Simulation summary

A Ga atom (bonded to 4 O at 1.82 to 1.89 Å) in amorphous InGaZnO4 cooled from the melt at 270 K/ps (defect-free, melt-quenched sample 7) was studied in LAK on r2SCAN geometries (remark: such values missed their lab check; a learned potential made the glass), where its ⁷¹Ga QCC (C_Q) equals -16.9 MHz.